DFT results

When Ti2Nb2C3 (No. 139) (lattice parameters set to Ti2W2C3 values) is calculated with r²SCAN, the resistivity at 300 K is 27.6 μΩ cm.
When WV3C4 (No. 25) is calculated with PBEsol (remark: doubtful), the resistivity at 300 K is 54.6 μΩ cm.